DFT results

DFT-PBEsol run on Föppl-structure LiO, As replacing O, x_As = 25% (remark: doubtful: the moment doesn't fit the electron count, so bands are partly filled on this k-mesh) finished: net spin moment of the cell = 0.655 μB, largest spin moment on one atom = 0.343 μB
r2SCAN+D3(BJ) run on In3SeF7 (#156) finished: mean electron effective mass = 0.56 electron masses
DFT-HSE06 run on YFe2BSi (#107), neutral Fe vacancy defect, 25-atom supercell finished: density of states within about 0.4 eV of the Fermi level = 0.368 states/eV per atom, spin polarisation near the Fermi level = 9.81 %, net spin moment of the cell = 23.55 μB, largest spin moment on one atom = 2.939 μB
DFT-r2SCAN run on ScMn6Sn6 (#191), In replacing Sn (site 3 of 3), sublattice concentration 1/18 finished: density of states within about 0.4 eV of the Fermi level = 0.680 states/eV per atom, spin polarisation near the Fermi level = -44.30 %, net spin moment of the cell = 61.28 μB, largest spin moment on one atom = 3.751 μB
DFT-PBEsol run on Li4ZrTiO6 (#5) finished: volume = 9.2 Å³ per atom
PBEsol+DMFT run on YCo2Zn10 (#12) finished: largest lasting moment of a d shell in the paramagnet = 0.594 μB, largest instantaneous moment of a d shell = 1.437 μB
HSEsol run on Ge7Si (#11), neutral Si antisite on the Ge site (site 5 of 7), 64-atom supercell finished: computed widest gap near the Fermi level = 0.515 eV, computed gap between filled and empty levels = 0.515 eV
DFT-HSE06 run on CaRuFeSi2 (#119), Cu replacing Fe, sublattice concentration 1/5 (remark: doubtful: the average over energy may be far from the value at the Fermi level itself, and can even change the other way) finished: density of states within about 0.4 eV of the Fermi level = 0.410 states/eV per atom